Simulation summary

Within ωB97M-V/SMD//B3LYP-D4, the aqueous cleavage of the Zn-O bond of Zn(OH)(H2O)2-OSn(OH)3 (a cluster model of an oxide of In, Ga, Zn or Sn, such as IGZO or ITO) by H2O2 (keeping its O-O bond) (3 extra explicit H2O, [etchant] = 1 M, incoming ligand coordinates to the metal first) (remark: this method missed its lab check; includes the metal's uptake of water; the metal may hold too few waters; forms with a further bridge, which can be much lower, were left out) is found to have an electronic energy of the reactant complex relative to the separated reactants of -174.7 kJ/mol, an electronic energy of the first transition state relative to the separated reactants (Zn-O forms) of -152.4 kJ/mol, an electronic energy of the first intermediate relative to the separated reactants (with the bond whole and a new group other than water on the metal) of -161.6 kJ/mol, an electronic energy of the second transition state relative to the separated reactants (H transfer) of -154.8 kJ/mol, an electronic energy of the second intermediate relative to the separated reactants (with the bond whole and a new group other than water on the metal) of -161.2 kJ/mol and an electronic energy of the third transition state relative to the separated reactants (Zn-O breaks) of -136.2 kJ/mol.
the aqueous cleavage of the Si-O bond of Si(OH)2-O in the ring Si(OH)2O(SiH2O)3 (a cluster model of SiO2) by HF2⁻ with NH4⁺ (with 3 extra water molecules treated explicitly, 1 mol L⁻¹ preassembled etchant, via an associative pathway) was studied in ωB97M-V/SMD//B3LYP-D4 (remark: this method missed its lab check), where its electronic energy of the reactant complex relative to the separated reactants equals -47.8 kJ/mol, its electronic energy of the first transition state relative to the separated reactants (Si-F forms and H transfer) equals -31.6 kJ/mol, its electronic energy of the first intermediate relative to the separated reactants (adduct) equals -47.9 kJ/mol, its electronic energy of the second transition state relative to the separated reactants (H transfer) equals -37.4 kJ/mol, its electronic energy of the second intermediate relative to the separated reactants (adduct) equals -36.5 kJ/mol and its electronic energy of the third transition state relative to the separated reactants (Si-O breaks) equals -35.1 kJ/mol.
H₃PO₄-mediated Ge–O cleavage of Ge(OH)₃-OSiH₃ in water (cluster model for the oxide of SiGe) (without additional explicit water molecules, etchant 1 mol L⁻¹, associative route) was studied in ωB97M-V/SMD//B3LYP-D4 (remark: this method missed its lab check), where its electronic energy of the reactant complex relative to the separated reactants equals -48.2 kJ/mol, its electronic energy of the first transition state relative to the separated reactants (Ge-O forms and H transfer) equals -14.0 kJ/mol, its electronic energy of the intermediate relative to the separated reactants (adduct) equals -32.5 kJ/mol, its electronic energy of the second transition state relative to the separated reactants (Ge-O breaks) equals -20.4 kJ/mol and its electronic energy of the product complex relative to the separated reactants equals -37.5 kJ/mol.
the aqueous cleavage of the Si-N bond of Si(NH2)(OH)2-N(SiH3)2 (a cluster model of silicon nitride) by water (helped by NH3) (3 further explicit waters, etchant at 1 mol/L, associative path) was studied in ωB97M-V/SMD//B3LYP-D4 (remark: this method missed its lab check), where its electronic energy of the reactant complex relative to the separated reactants equals -52.9 kJ/mol, its electronic energy of the first transition state relative to the separated reactants (Si-O forms and H transfer) equals -16.1 kJ/mol, its electronic energy of the first intermediate relative to the separated reactants (adduct) equals -41.7 kJ/mol, its electronic energy of the second transition state relative to the separated reactants (H transfer) equals -11.1 kJ/mol, its electronic energy of the second intermediate relative to the separated reactants (adduct) equals -64.5 kJ/mol and its electronic energy of the third transition state relative to the separated reactants (H transfer) equals -12.5 kJ/mol.
Within ωB97M-V/SMD//B3LYP-D4, the aqueous cleavage of the Zr-O bond of Zr(OSiH3)2(OH)-OSiH3 (a cluster model of a silicate of Zr) by H3PO4 (3 further explicit waters, etchant at 1 mol/L, a path on which the metal first binds the new group) (remark: this method missed its lab check; includes the metal's uptake of water; the metal may hold too few waters; forms with a further bridge, which can be much lower, were left out) is found to have an electronic energy of the reactant complex relative to the separated reactants of -139.1 kJ/mol, an electronic energy of the first transition state relative to the separated reactants (Zr-O forms) of -107.5 kJ/mol, an electronic energy of the first intermediate relative to the separated reactants (with the bond whole and a new group other than water on the metal) of -161.8 kJ/mol, an electronic energy of the second transition state relative to the separated reactants (H transfer) of -127.8 kJ/mol, an electronic energy of the second intermediate relative to the separated reactants (with the bond whole and a new group other than water on the metal) of -133.9 kJ/mol and an electronic energy of the third transition state relative to the separated reactants (Zr-O breaks) of -109.0 kJ/mol.
Within ωB97M-V/SMD//B3LYP-D4, Mo–N bond cleavage in MoO₂(OH)-NHMoO₂OH (a cluster model of an oxidized molybdenum nitride surface) by HCl in aqueous solution (explicit solvation by 3 extra waters, 1 molar etchant in preassociated form, bond from metal to entering group formed first) (remark: this method missed its lab check; includes the metal's uptake of water; the metal may hold too few waters; forms with a further bridge, which can be much lower, were left out) is found to have an electronic energy of the reactant complex relative to the separated reactants of -106.9 kJ/mol, an electronic energy of the first transition state relative to the separated reactants (Mo-Cl forms) of -81.5 kJ/mol, an electronic energy of the intermediate relative to the separated reactants (with the bond whole and a new group other than water on the metal) of -105.8 kJ/mol, an electronic energy of the second transition state relative to the separated reactants (Mo-N breaks and H transfer) of -73.8 kJ/mol and an electronic energy of the product complex relative to the separated reactants of -164.0 kJ/mol.
the aqueous oxidation of the Si-H bond of SiH(NH2)2-H (a cluster model of hydrogen-rich nitride or polysilazane) by peracetic acid (3 further explicit waters, etchant at 1 mol/L, multistep oxidation) was studied in ωB97M-V/SMD//B3LYP-D4 (remark: this method missed its lab check), where its electronic energy of the reactant complex relative to the separated reactants equals -22.3 kJ/mol, its electronic energy of the intermediate relative to the separated reactants (adduct) equals -88.4 kJ/mol, its electronic energy of the second transition state relative to the separated reactants (H-O forms, Si-H breaks and O-O breaks) equals -25.7 kJ/mol and its electronic energy of the product complex relative to the separated reactants equals -579.0 kJ/mol.
Within ωB97M-V/SMD//B3LYP-D4, the aqueous cleavage of the Al-N bond of Al(OH)2(H2O)-NH2 (a cluster model of AlN) by HBr (3 further explicit waters, etchant at 1 mol/L, its parts already together, a path on which the metal first binds the new group) (remark: this method missed its lab check; includes the metal's uptake of water; the metal may hold too few waters) is found to have an electronic energy of the reactant complex relative to the separated reactants of -89.4 kJ/mol, an electronic energy of the first transition state relative to the separated reactants (Al-Br forms and H transfer) of -57.9 kJ/mol, an electronic energy of the intermediate relative to the separated reactants (with the bond whole and a new group other than water on the metal) of -70.9 kJ/mol, an electronic energy of the second transition state relative to the separated reactants (Al-N breaks) of -15.5 kJ/mol and an electronic energy of the product complex relative to the separated reactants of -77.3 kJ/mol.
Within ωB97M-V/SMD//B3LYP-D4, the aqueous cleavage of the Ge-O bond of Ge(GeH3)2(OH)-OGeH3 (a cluster model of germanium's native oxide) by F⁻ (3 additional explicit H₂O, etchant at 1 mol L⁻¹, associative reaction path) (remark: this method missed its lab check) is found to have an electronic energy of the reactant complex relative to the separated reactants of -47.8 kJ/mol, an electronic energy of the first transition state relative to the separated reactants (Ge-F forms) of -28.7 kJ/mol, an electronic energy of the intermediate relative to the separated reactants (adduct) of -38.0 kJ/mol, an electronic energy of the second transition state relative to the separated reactants (Ge-O breaks and H transfer) of 10.1 kJ/mol and an electronic energy of the product complex relative to the separated reactants of -10.3 kJ/mol.
Within ωB97M-V/SMD//B3LYP-D4, the breaking of the silicon-silicon bond in SiH(SiH₃)₂-SiH₃ (a molecular model of silicon) by the F⁻ ion in water (3 additional explicit H₂O, etchant at 1 mol L⁻¹, associative reaction path) (remark: this method missed its lab check) is found to have an electronic energy of the reactant complex relative to the separated reactants of -33.0 kJ/mol, an electronic energy of the first intermediate relative to the separated reactants (adduct) of -5.7 kJ/mol, an electronic energy of the second intermediate relative to the separated reactants (with the bond broken and a new group on the center) of 43.5 kJ/mol, an electronic energy of the third transition state relative to the separated reactants (Si-O forms and H transfer) of 59.1 kJ/mol and an electronic energy of the product complex relative to the separated reactants of -71.2 kJ/mol.
Within ωB97M-V/SMD//B3LYP-D4, the cleavage of the Si–N bond in the silicon nitride model cluster Si(NHSiH₃)(OH)₂-NHSiH₃ by aqueous HF₂⁻ in the presence of NH₄⁺ (with 3 extra water molecules treated explicitly, 1 mol L⁻¹ preassembled etchant, via an associative pathway) (remark: this method missed its lab check) is found to have an electronic energy of the reactant complex relative to the separated reactants of -52.4 kJ/mol, an electronic energy of the first transition state relative to the separated reactants (Si-F forms) of -21.2 kJ/mol, an electronic energy of the first intermediate relative to the separated reactants (adduct) of -43.4 kJ/mol, an electronic energy of the second transition state relative to the separated reactants (H transfer) of -33.2 kJ/mol, an electronic energy of the second intermediate relative to the separated reactants (adduct) of -82.2 kJ/mol and an electronic energy of the third transition state relative to the separated reactants (Si-N breaks) of -72.5 kJ/mol.
OH⁻-induced splitting of ScCl₂(H₂O)-OSc(OH)₂(H₂O) (Sc₂O₃ model cluster) at its Sc–O bond under aqueous conditions (3 additional explicit water molecules, 1 M etchant, hydrolysis) was studied in ωB97M-V/SMD//B3LYP-D4 (remark: this method missed its lab check; includes the metal's uptake of water; the metal may hold too few waters; forms with a further bridge, which can be much lower, were left out), where its electronic energy of the reactant complex relative to the separated reactants equals -218.9 kJ/mol, its electronic energy of the transition state relative to the separated reactants (Sc-O breaks) equals -168.1 kJ/mol and its electronic energy of the product complex relative to the separated reactants equals -182.7 kJ/mol.
peroxyacetic acid/HF oxidation of the Ge-Ge bond in GeH(GeH₃)(OH)-GeH₃, a cluster model of germanium, in water (3 extra explicit H2O, preassociated etchant at 1 mol/L, multistep oxidation) was studied in ωB97M-V/SMD//B3LYP-D4 (remark: this method missed its lab check), where its electronic energy of the reactant complex relative to the separated reactants equals -43.4 kJ/mol, its electronic energy of the intermediate relative to the separated reactants (adduct) equals -31.5 kJ/mol and its electronic energy of the product complex relative to the separated reactants equals -432.2 kJ/mol.
the Si(OH)₃-Ge(GeH₃)₃ + CH3C(O)OOH reaction in water (Si-Ge bond oxidation, cluster model of SiGe) (1 M etchant, +3 explicit H2O, multi-step oxidation) was studied in ωB97M-V/SMD//B3LYP-D4 (remark: this method missed its lab check), where its electronic energy of the reactant complex relative to the separated reactants equals -52.1 kJ/mol, its electronic energy of the first transition state relative to the separated reactants (Si-O forms and H transfer) equals 0.4 kJ/mol, its electronic energy of the first intermediate relative to the separated reactants (adduct) equals -9.6 kJ/mol, its electronic energy of the second transition state relative to the separated reactants (H transfer) equals -4.2 kJ/mol, its electronic energy of the second intermediate relative to the separated reactants (adduct) equals -31.0 kJ/mol and its electronic energy of the third transition state relative to the separated reactants (Ge-O forms, Si-Ge breaks, O-O breaks and H transfer) equals 2.3 kJ/mol.
Within ωB97M-V/SMD//B3LYP-D4, the aqueous oxidation of the Ge-Ge bond of Ge(GeH3)2(OH)-GeH3 (a cluster model of germanium) by H2O2 with HF (3 further explicit waters, etchant at 1 mol/L, its parts already together, multistep oxidation) (remark: this method missed its lab check) is found to have an electronic energy of the reactant complex relative to the separated reactants of -39.2 kJ/mol, an electronic energy of the intermediate relative to the separated reactants (adduct) of -26.6 kJ/mol, an electronic energy of the second transition state relative to the separated reactants (Ge-O forms, Ge-Ge breaks, O-O breaks and H transfer) of 95.6 kJ/mol and an electronic energy of the product complex relative to the separated reactants of -419.1 kJ/mol.
Si-O scission by HO₂⁻(aq) (no O-O scission in the anion, SiO₂ modeled as the cluster Si(OH)F₂-OSi(OH)₃) (3 additional explicit H₂O, etchant at 1 mol L⁻¹, associative reaction path) was studied in ωB97M-V/SMD//B3LYP-D4 (remark: this method missed its lab check), where its electronic energy of the reactant complex relative to the separated reactants equals -121.9 kJ/mol, its electronic energy of the first transition state relative to the separated reactants (Si-O forms and H transfer) equals -70.3 kJ/mol, its electronic energy of the first intermediate relative to the separated reactants (adduct) equals -124.7 kJ/mol, its electronic energy of the second transition state relative to the separated reactants (Si-O forms) equals -89.5 kJ/mol, its electronic energy of the second intermediate relative to the separated reactants (adduct) equals -100.2 kJ/mol and its electronic energy of the third transition state relative to the separated reactants (3 H transfers) equals -65.0 kJ/mol.